Calculated properties

Formula & Case & Theory & Remark & Minimum segregation energy over all sites, relative to the most stable bulk W site (negative if bound) [eV] \\
\hline
Sn at the Σ3 (111)[1-10] symmetric tilt grain boundary in bcc W & 1.44 solute atoms per nm² & r²SCAN & this method missed its lab check & -1.68 \\